[ωB97M-V//r2SCAN+rVV10] amorphous HfO2 with 6.7×10¹⁴ OH/cm², reaction O-H* + HfCp(NMe2)3 → O-Hf(C5H5)(NMe2)2* + HNMe2 (HfCp(NMe2)3 = (cyclopentadienyl)tris(dimethylamido)hafnium) at a full inhibitor layer of bis(dimethylamino)dimethylsilane (bound by SiMe2(NMe2)2 + H* → SiC4H12N* + C2H7N; 1.7 per nm²), less one molecule per cell,, 1.19 nm² cell (remark: not checked against measurements; from a constrained structure, not a true saddle; one patch of a glass that a learned potential made): transition-state level, with the zero of energy at the separated reactants = -1.07 eV, activation barrier relative to the adsorbed state = 0.51 eV, shift of the transition-state energy by the inhibitor, inhibited less uninhibited surface, each at its best site = 0.74 eV
[ωB97M-V//r2SCAN+rVV10] amorphous Si3N4 with surface densities of 4.3 NH2 and 4.3 NH per nm², reaction [C5H9O2]* + Mo(CO)6 → [C5H9O2]Mo(CO)5* + CO at a full inhibitor layer of pivalic acid (bound by tBuCOOH + NH2* → C5H9O2* + NH3; 3.4 per nm²), 1.16 nm² cell (remark: not checked against measurements; from a constrained structure, not a true saddle; its edge-sharing tetrahedra may be unusually reactive; one patch of a glass that a learned potential made; the slab has a lower form): transition-state level, with the zero of energy at the separated reactants = 1.14 eV, activation barrier relative to the adsorbed state = 1.56 eV
[r2SCAN+rVV10] bare Cu(111) surface, reaction [C5H4N]* + Hf(NEtMe)4 → NEtMe* + [C5H4N]Hf(NEtMe)3* (Hf(NEtMe)4 = tetrakis(ethylmethylamido)hafnium) at a full inhibitor layer of pyridine (bound by pyridine → C5H4N* + ½ H2; 4.7 per nm²), 1.48 nm² cell (remark: not checked against measurements; a surface atom is drawn up, over an unknown barrier; from a constrained structure, not a true saddle): transition-state level, with the zero of energy at the separated reactants = 3.22 eV, activation barrier relative to the adsorbed state = 3.95 eV
[r2SCAN+rVV10] amorphous SiO2 with 4.1×10¹⁴ OH/cm², reaction [C2H3O2]* + Mo(PhEt)2 → [C2H3O2]Mo(PhEt)* + PhEt (Mo(PhEt)2 = bis(ethylbenzene)molybdenum) at a full inhibitor layer of acetic acid (bound by AcOH + OH* → C2H3O2* + H2O; 3.4 per nm²), less one molecule per cell,, 1.45 nm² cell (remark: not checked against measurements; from a constrained structure, not a true saddle; one patch of a glass that a learned potential made; the constraint may raise the top; the products lie above the transition state; the slab has a lower form): transition-state level, with the zero of energy at the separated reactants = 0.92 eV
[rev-vdW-DF2//r2SCAN+rVV10] bare Ru(0001), reaction Ru(C6H6)(chd) → C12H13Ru* + H* (by C-H scission; Ru(C6H6)(chd) = (benzene)(1,3-cyclohexadiene)ruthenium) at a full inhibitor layer of (dimethylamino)trimethylsilane (bound by SiMe3(NMe2) → SiC5H14N* + ½ H2; 1.9 per nm²), 1.57 nm² cell (remark: not checked against measurements; the inhibitors move aside, over an unknown barrier): transition-state level, with the zero of energy at the separated reactants = -0.06 eV, activation barrier relative to the adsorbed state = 0.48 eV, shift of the transition-state energy by the inhibitor, inhibited less uninhibited surface, each at its best site = 2.56 eV, energy change of reaction from isolated reactants to adsorbed products = -0.68 eV
[HSE06-D3(BJ)//r2SCAN+rVV10] amorphous Al2O3 with 7.2×10¹⁴ OH/cm², reaction O-H* + MoF6 → O-MoF5* + HF at a full inhibitor layer of ethanol (bound by EtOH + OH* → C2H5O* + H2O; 5.4 per nm²), less one molecule per cell,, 1.11 nm² cell (remark: not checked against measurements; one patch of a glass that a learned potential made; the slab has a lower form): transition-state level, with the zero of energy at the separated reactants = 0.78 eV, activation barrier relative to the adsorbed state = 1.38 eV, shift of the transition-state energy by the inhibitor, inhibited less uninhibited surface, each at its best site = 2.04 eV, energy change of reaction from isolated reactants to adsorbed products = -0.39 eV, reaction energy including product desorption, relative to the separated reactants = -0.42 eV
[rev-vdW-DF2//r2SCAN+rVV10] bare W(110), reaction [C3H9O3Si]* + Hf(NMe2)4 → NMe2* + [C3H9O3Si]Hf(NMe2)3* (Hf(NMe2)4 = tetrakis(dimethylamido)hafnium) at a full inhibitor layer of trimethoxy(phenyl)silane (bound by SiPh(OMe)3 → SiC9H13O3* + ½ H2; 1.3 per nm²), 1.48 nm² cell (remark: not checked against measurements; from a constrained structure, not a true saddle): transition-state level, with the zero of energy at the separated reactants = 0.39 eV, activation barrier relative to the adsorbed state = 1.32 eV
[ωB97M-V//r2SCAN+rVV10] hydroxylated m-ZrO2(-111), bridging OH coverage 4.5 nm⁻², reaction [C2H5O]* + HfCl4 → Cl* + [C2H5O]HfCl3* at a full inhibitor layer of ethanol (bound by EtOH + OH* → C2H5O* + H2O; 4.5 per nm²), 1.33 nm² cell (remark: not checked against measurements; from a constrained structure, not a true saddle): transition-state level, with the zero of energy at the separated reactants = -0.79 eV
[optB88-vdW//r2SCAN+rVV10] bare TiN(100), reaction Ru(EtCp)(dmpd) → Ru(EtCp)* + dmpd* (Ru(EtCp)(dmpd) = (2,4-dimethylpentadienyl)(ethylcyclopentadienyl)ruthenium) at a full inhibitor layer of acetic acid (bound by AcOH → C2H3O2* + ½ H2; 5.6 per nm²), 1.78 nm² cell (remark: not checked against measurements; from a constrained structure, not a true saddle): transition-state level, with the zero of energy at the separated reactants = 6.36 eV, shift of the transition-state energy by the inhibitor, inhibited less uninhibited surface, each at its best site = 6.37 eV
[r2SCAN+rVV10] amorphous TiO2 with 4.1×10¹⁴ OH/cm², reaction O-[C4H12NSi]* + HfCl4 → O-HfCl3* + [C4H12NSi]Cl* at a full inhibitor layer of bis(dimethylamino)dimethylsilane (bound by SiMe2(NMe2)2 + H* → SiC4H12N* + C2H7N; 2.0 per nm²), less one molecule per cell,, 1.46 nm² cell (remark: not checked against measurements; a higher saddle may lie on the way; one patch of a glass that a learned potential made): transition-state level, with the zero of energy at the separated reactants = -0.27 eV, activation barrier relative to the adsorbed state = 1.44 eV
[optB88-vdW//r2SCAN+rVV10] bare Mo(110), reaction MoCl5 → MoCl4* + Cl* at a full inhibitor layer of butyl(dimethylamino)dimethylsilane (bound by SiMe2(nBu)(NMe2) → SiC8H20N* + ½ H2; 2.0 per nm²), less one molecule per cell,, 1.54 nm² cell (remark: not checked against measurements; from a constrained structure, not a true saddle; its electronic state is in doubt): transition-state level, with the zero of energy at the separated reactants = -6.21 eV, activation barrier relative to the adsorbed state = 0.01 eV